Computed values

crystal & symmetry & method & calculated band-gap energy [eV] \\
\hline
In$_3$Cd$_8$MgAg$_4$Se$_{15}$I & Pm & HSEsol & 1.22 \\
Cr2WMo2O12 & Pbcn & r²SCAN & 2.59 \\